{"compound": "Li₂BiIO₆", "space_group": "R-3, rhombohedral", "method": "r2SCAN meta-GGA", "⟨V_Bader⟩(Li) [Å3]": 3.0, "⟨V_Bader⟩(Bi) [Å3]": 18.1, "⟨V_Bader⟩(I) [Å3]": 8.4, "⟨V_Bader⟩(O) [Å3]": 14.8}
{"compound": "Sc3GaO", "space_group": "C2/m", "method": "r2SCAN meta-GGA", "⟨V_Bader⟩(Sc) [Å3]": 14.0, "⟨V_Bader⟩(Ga) [Å3]": 33.2, "⟨V_Bader⟩(O) [Å3]": 12.7}
{"compound": "MoCoNi2", "space_group": "I-4m2", "method": "r2SCAN meta-GGA", "⟨V_Bader⟩(Mo) [Å3]": 13.1, "⟨V_Bader⟩(Co) [Å3]": 11.0, "⟨V_Bader⟩(Ni) [Å3]": 11.2}
{"compound": "MgZrTa", "space_group": "Cmme, orthorhombic", "method": "r2SCAN meta-GGA", "⟨V_Bader⟩(Mg) [Å3]": 17.9, "⟨V_Bader⟩(Zr) [Å3]": 24.2, "⟨V_Bader⟩(Ta) [Å3]": 20.4}
{"compound": "BaCe(AsO4)2", "space_group": "P-3", "method": "r2SCAN meta-GGA", "⟨V_Bader⟩(Ba) [Å3]": 25.3, "⟨V_Bader⟩(Ce) [Å3]": 16.3, "⟨V_Bader⟩(As) [Å3]": 8.0, "⟨V_Bader⟩(O) [Å3]": 17.7}
{"compound": "Sc3CoSn2", "space_group": "Pnma", "method": "r2SCAN meta-GGA", "⟨V_Bader⟩(Sc) [Å3]": 13.0, "⟨V_Bader⟩(Co) [Å3]": 19.6, "⟨V_Bader⟩(Sn) [Å3]": 34.1}
{"compound": "K₆O(SO₄)₂", "space_group": "Fm-3m, cubic", "method": "r2SCAN meta-GGA", "⟨V_Bader⟩(K) [Å3]": 21.2, "⟨V_Bader⟩(S) [Å3]": 3.7, "⟨V_Bader⟩(O) [Å3]": 18.8}
{"compound": "Mo12Ga2AlSi", "space_group": "Pmmm", "method": "r2SCAN meta-GGA", "⟨V_Bader⟩(Mo) [Å3]": 15.8, "⟨V_Bader⟩(Ga) [Å3]": 13.5, "⟨V_Bader⟩(Al) [Å3]": 8.3, "⟨V_Bader⟩(Si) [Å3]": 14.9}